Calculated properties

YSe2F (P4/nbm, no. 125) by r2SCAN+rVV10 => calculated smallest direct gap 1.82 eV
NO6Zr2PF6 (I41md, no. 109) by HSE => calculated smallest direct gap 4.14 eV, calculated band gap with SOC 4.13 eV
NaTlRhMo2O3(PO4)3 (P21/m) by r2SCANh => calculated smallest direct gap 0.95 eV, calculated density 4.74 g cm⁻³, energy relative to competing phases 47 meV atom⁻¹
PbSr2Te3 (Immm, no. 71) by HSE => calculated smallest direct gap 2.20 eV
(ClO2)Sc4Ge4OF27 (P1) by HSE => calculated smallest direct gap 2.75 eV, calculated band gap with SOC 2.75 eV
MoTaSr2O6 (I4/m, no. 87) by HSE => calculated smallest direct gap 2.13 eV
Ga3KTe8Cl12 (R32, no. 155) by HSE => calculated smallest direct gap 2.09 eV, calculated band gap with SOC 1.80 eV
Na3AlF6 (P21/c) by r2SCAN0 => calculated smallest direct gap 10.89 eV, calculated density 3.08 g cm⁻³, energy relative to competing phases -35 meV atom⁻¹; vs lab value: density 2900 kg/m³ (cryolite, 298 K)
Ti2Nb6O11 (C2/m) by r2SCAN+U => calculated smallest direct gap 0.74 eV
CuMn3Ba2As3Te (P4/nmm, no. 129) by HSE => calculated smallest direct gap 0.89 eV, calculated band gap with SOC 0.88 eV
NbO2 (P21/c, no. 14) by HSE => calculated smallest direct gap 1.57 eV
Mn2F3 (F-43m, no. 216) by HSE => calculated smallest direct gap 3.59 eV, calculated density 2.70 g cm⁻³, energy relative to competing phases 265 meV atom⁻¹